Computed values

[WC] Ti2VCu [P4_2/mmc]: computed E_gap = 0.00 eV
[DFT-LDA] Au2Ni2AsP [P4mm]: computed E_gap = 0.00 eV
[OFR2] MnRhCoSi [F-43m]: computed E_gap = 0.00 eV
[DFT (PBEsol)] Ti2AlC [R3m]: computed E_gap = 0.00 eV; vs experiment: Ti2AlC (MAX phase, P63/mmc): band gap 0 eV (a metal, no gap)
[TASK] K2LiTlCl6 [Fm-3m]: computed E_gap = 2.72 eV
[hybrid DFT (HSE06)] Fe2Zn2OSe3 [C222] (remark: doubtful): computed E_gap = 1.81 eV
[HISS] Ti5TaAl2C4 [P-3m1]: computed E_gap = 0.00 eV
[hybrid DFT (HSE06)] L10 iron platinum: computed E_gap = 0.00 eV